Simulation summary

At the SevenNet-0 (machine-learned potential) level, Li2NbSbO6 (#146) (R3 order with 77% unlike pairs) shows a relative energy taking the R3 atomic ordering with 46% unlike-species pairs as zero of -2.163 meV atom⁻¹.